Computed values

In replacing Cd (In_{Cd}) in wurtz-stannite Cu2CdSiSe4 was studied in r2SCAN with HSE06 band edges, where its transition level above valence band (+1/0) equals 1.33 eV, its transition level below conduction band (+1/0) equals 0.23 eV, its transition level above valence band (0/-1) equals 1.46 eV and its transition level below conduction band (0/-1) equals 0.11 eV.
Interstitial O in orthorhombic-I HfO2 (Pbca) was studied in r2SCAN with HSE06 band edges, where its transition level above valence band (+2/+1) equals 0.70 eV, its transition level below conduction band (+2/+1) equals 5.27 eV, its transition level above valence band (+1/0) equals 0.95 eV, its transition level below conduction band (+1/0) equals 5.02 eV, its transition level above valence band (0/-2) equals 2.41 eV and its transition level below conduction band (0/-2) equals 3.56 eV.